Calculated properties

r²SCAN+rVV10 run on monoclinic C₆H₆AgNO₄ in P2₁/c finished: conduction-band density-of-states effective mass = 1.5 m_e, effective density of states in the conduction band at 300 K = 4.8e+19 cm⁻³, spacing of the two lowest CBs = 0.08 eV, effective mass (holes) = 20 m_e, hole density-of-states effective mass = 16 m_e, effective DOS Nv (T = 300 K) = 1.6e+21 cm⁻³
DFT-r2SCAN run on tetragonal intermetallic MgPdPt₂ in P4/mmm finished: lightness in the CIE L*a*b* color space = 83, CIE a* = 1, CIELAB yellow-blue coordinate b* = -1, C* (CIELAB color) = 2
DFT-r2SCAN run on orthorhombic intermetallic Sc₂RhGa₃ in Fmmm finished: imaginary dielectric function ε2 (interband only) at 0.5 eV = 46, imaginary dielectric function ε2 (interband only) at 0.75 eV = 33, imaginary dielectric function ε2 (interband only) at 1 eV = 25, imaginary dielectric function ε2 (interband only) at 1.25 eV = 25, imaginary dielectric function ε2 (interband only) at 1.5 eV = 26, imaginary dielectric function ε2 (interband only) at 2 eV = 20
DFT-r2SCAN run on tetragonal intermetallic ScNbCu in P4/nmm finished: computed band gap = 0.00 eV
DFT-r2SCAN run on tetragonal AuBaGaPdSn in P4/nmm finished: average Bader volume of Ba = 25.5 Å^3, average Bader volume of Pd = 22.7 Å^3, average Bader volume of Au = 28.3 Å^3, average Bader volume of Ga = 16.7 Å^3, average Bader volume of Sn = 24.7 Å^3
DFT-r2SCAN run on Zr4InC2Se in P-6m2 finished: lightness in the CIE L*a*b* color space = 75, CIE a* = -3, CIELAB yellow-blue coordinate b* = 11, C* (CIELAB color) = 11
DFT-r2SCAN run on monoclinic ClF₃H₂K₆ in C2/m finished: average QTAIM charge of K = 0.84 e, average QTAIM charge of H = -0.78 e, average QTAIM charge of Cl = -0.83 e, average QTAIM charge of F = -0.88 e
DFT-r2SCAN run on tetragonal Zr₂Ni₂InSb (zirconium nickel indium antimonide) in I4̄2d finished: G = 77.3 GPa, Young's modulus E = 193 GPa, negative ratio of transverse to axial strain = 0.25, ρ = 7.80 g/cm^3, hydrostatic bulk modulus = 129 GPa, universal anisotropy index A^U = 0.07
r²SCAN+rVV10 run on monoclinic PdTiSe₂ (palladium titanium selenide) in C2/m finished: ΔE_hull = 149 meV atom⁻¹, cohesive energy = 4.54 eV per atom, ρ = 5.98 g/cm^3
DFT-r2SCAN run on cubic K₆Hg₂O (potassium mercury oxide) in Fm3̄m finished: heat of formation = -0.47 eV per atom
r²SCAN+U run on monoclinic Na₅MoO₅ (sodium molybdenum oxide) in C2/m finished: mean atomic volume = 12.7 Å³/atom
r²SCAN+rVV10 run on monoclinic K₂PbNpCl₈ (potassium lead neptunium chloride) in P2/m finished: ΔE_hull = 66 meV atom⁻¹, cohesive energy = 3.73 eV per atom, ρ = 3.97 g/cm^3, energy of formation including the spin-orbit interaction = -1.998 eV per atom
DFT-r2SCAN run on YZr5In6 in Immm finished: DOS at the Fermi level = 0.61 per eV per atom
DFT-r2SCAN run on monoclinic intermetallic Ba₃PdPt in C2/m finished: D(EF) with spin-orbit interaction = 0.50 per eV per atom
DFT-r2SCAN run on monoclinic intermetallic WNi₆Rh₂ in C2/m finished: mean atomic volume = 11.9 Å³/atom
DFT-r2SCAN run on Pd3Cu2Au3 in Pmmm finished: heat of formation = -0.10 eV per atom